| Crystal | System | Functional | Calculated bandgap energy [eV] |
|---|---|---|---|
| GeBi₂Te₄ | 2D slab, both in-plane lattice constants changed by +2% | HSEsol | 0.53 |